DFT results

Calculations on Cu₅K₂Te₅ (Cmcm, #63) with r2SCAN+rVV10 yield a formation energy of -0.42 eV per atom. With r2SCAN+rVV10, we obtain for HfBrCl (P3m1, #156) a formation energy of -1.58 eV per atom. Calculations on Al₂Te₃ (Cc, #9) with r2SCAN+rVV10 yield a formation energy of -0.52 eV per atom. Measurements on Al2Te3 (phase not stated) find a formation enthalpy of -78 kcal/mol (298 K, combustion microbomb calorimetry). Calculations on Na₂S (P6₃/mmc, #194) with r²SCAN yield a formation energy of -1.18 eV per atom. Measurements on Na2S (Fm-3m) find a formation enthalpy of -364.8 kJ/mol (298 K).